Calculated properties

With PBEsol, we obtain for the (11-20) surface of TiMoN2 (space group P-6m2) (7.0 Å film) a surface energy of 1.57 J/m^2.
Calculations on the (110) surface of B11 ZrAg (space group P4/nmm) (7.3 Å film) with rev-vdW-DF2 (remark: doubtful: it includes the strain energy of another functional's geometry) yield a surface energy of 1.70 J/m^2.
With PBE, we obtain for Ga4PAs3(11-20) surface (space group R3m, No. 160) (thickness t = 4.0 Å) a surface energy of 0.45 J/m^2.
Calculations on CsCl-type MgLi(110) surface (thickness t = 4.8 Å) with PET-OMat-S (machine-learned potential) yield a surface energy of 0.58 J/m^2.
With LDA, we obtain for the (11-20) surface of Pb2SSe (space group R-3m) (8.6 Å film) (remark: doubtful: it includes the strain energy of another functional's geometry) a surface energy of 0.43 J/m^2.
With PBE, we obtain for MgCd2O3(11-20) surface (space group P3m1, No. 156) (thickness t = 6.9 Å) (remark: doubtful: it includes the strain energy of another functional's geometry) a surface energy of 0.76 J/m^2.
Calculations on CdSe2O5(001) surface (space group C2/c, No. 15) (thickness t = 5.2 Å) with CHGNet 0.3.0+D3(BJ) (machine-learned potential) yield a surface energy of 0.30 J/m^2.
With PBE, we obtain for AlYO3(11-20) surface (space group P3m1, No. 156) (thickness t = 5.0 Å) (remark: doubtful: it includes the strain energy of another functional's geometry) a surface energy of 0.22 J/m^2.